Formula; Space group; Functional; Energy separation between the two highest valence bands [eV]
ZnInON; Pca21; r²SCAN; 0.00